{"compound": "skippenite (Bi2Se2Te)", "space_group": "R-3m", "system": "sheet, 1 layer", "method": "PBE+D3(BJ)", "ionization potential (IP) [eV]": 5.90}